{"formula": "rutile-type TiO2 with 2 substitutional Al on the Ti sublattice and 1 vacancy on the O sublattice per 8-formula-unit cell", "case": "film orientation: (100), biaxial strain: +1%, space group: P1, configuration: lowest in energy found, axes: ideal rutile cell", "xc": "PBEsol on r²SCAN+rVV10 geometries", "remark": "not checked against measurements", "mean Born effective charge of Al along a [e]": 3.42, "mean Born effective charge of Al along b [e]": 3.49, "mean Born effective charge of Al along c [e]": 3.51, "mean Born effective charge of Ti along a [e]": 5.11, "mean Born effective charge of Ti along b [e]": 5.25, "mean Born effective charge of Ti along c [e]": 6.35}
{"formula": "Ga dangling bond with two As and one O back-bond near the Al2O3/cation-terminated In0.5Ga0.5As(001) interface", "case": "0.5 Å into the In0.5Ga0.5As from interface 1, the upper cation-terminated (001) face of In0.5Ga0.5As against Al2O3, total charge 0, reaction: Ga• + H2O → Ga-OH + H", "xc": "r²SCAN", "remark": "one path at one site in one model; the released atom ends up bonded, not free; the reactants have a lower arrangement; not checked against measurements", "energy of the initial state relative to the neutral dangling bond alone and H2O in the gas [eV]": -0.52}
{"formula": "SiFI2* dissociation to SiI2* + F* over the hexagonal MoSi2(10-11) surface with Si termination", "xc": "RPBE//rev-vdW-DF2", "remark": "an adsorbate has partly split", "activation barrier from the adsorbed reactant [eV]": 0.77}
{"formula": "melt-quenched amorphous InGaZnO4 (quench rate 270 K/ps)", "case": "O atom (bonded to 2 Ga and 1 Zn; 2.80 Å from the defect) at interstitial H (charge -1; as a hydroxyl; nearest metals Zn at 2.4 Å, Ga at 2.4 Å, Ga at 2.8 Å, Ga at 3.4 Å and Ga at 3.6 Å)", "xc": "HSE06 on r²SCAN geometries", "remark": "such values missed their lab check; a learned potential made the glass; metals trap two of the electrons, and in HSE06 such forms are almost never as stable as charge +1; includes a lasting rearrangement of the glass", "quadrupole coupling C_Q of ¹⁷O [MHz]": 5.02}